| Formula | Symmetry | Theory | Interband ε2 (0.5 eV) | Interband ε2 (0.75 eV) | Interband ε2 (1 eV) | Interband ε2 (1.25 eV) | Interband ε2 (1.5 eV) | Interband ε2 (2 eV) |
|---|---|---|---|---|---|---|---|---|
| hexagonal Ge3MgPRh6 | P-6m2, no. 187 | r2SCAN | 50 | 35 | 26 | 30 | 23 | 20 |